Compound & Symmetry & System & Method & Sc–O nearest-neighbour bond length for charge 0 [Å] & Magnitude of the Sc displacement from its lattice site for defect charge 0 [Å] & Sc–O nearest-neighbour bond length for charge -1 [Å] & Magnitude of the Sc displacement from its lattice site for defect charge -1 [Å] & Sc–O nearest-neighbour bond length for charge -2 [Å] & Magnitude of the Sc displacement from its lattice site for defect charge -2 [Å] \\
\hline
B-Nb2O5 & C2/c & Sc on Nb's site & DD-RSH-CAM & 1.96 & 0.22 & 2.02 & 0.20 & 1.97 & 0.07 \\